Calculated properties

Compound & Space group & Method & Remark & Formation enthalpy [eV/atom] \\
\hline
Zn$_3$In$_3$AsP$_2$Te$_3$ & #8 & r²SCAN & - & -0.46 \\
KPS3 & Immm & LDA & - & -0.76 \\
BaSrF$_2$ (barium strontium fluoride) & #166 & HSE06 & doubtful: it includes the strain energy of another functional's geometry & -2.99 \\
intermetallic VAu$_5$ & #123 & PBEsol & not the ground state; doubtful & -0.01 \\
CdHgS$_2$ (cadmium mercury sulfide) & #122 & r²SCAN & - & -0.52 \\
intermetallic La$_2$RuPd & #123 & rSCAN & doubtful: it includes the strain energy of another functional's geometry & -0.50 \\
Sr4N2Se & Cmcm & PBEsol & - & -1.02 \\
KClF$_2$ & #166 & PET-MAD-S 1.6 (machine-learned potential) & - & -1.81 \\
YBiO$_4$ (yttrium bismuth oxide) & #13 & HSE06 & - & -2.02 \\
Cd$_2$Zn$_2$S$_3$Te & #160 & MACE-MPA-0 (machine-learned potential) & - & -0.59 \\
Ti2NbAl5 & Pmmm & SCAN & - & -0.44 \\
Na$_3$La$_2$AcTe$_6$ (sodium lanthanum actinium telluride) & #12 & PBEsol & - & -1.36 \\
YPdZn4 & R3m & PBEsol & - & -0.40 \\
SrMg2In3Pd2 & Cm & SevenNet-0 (machine-learned potential) & - & -0.52 \\
Hf2CSb & P63/mmc & OFR2 & - & -0.86 \\
wurtzite-derived β-CuGaO$_2$ & - & PBEsol & - & -1.21 \\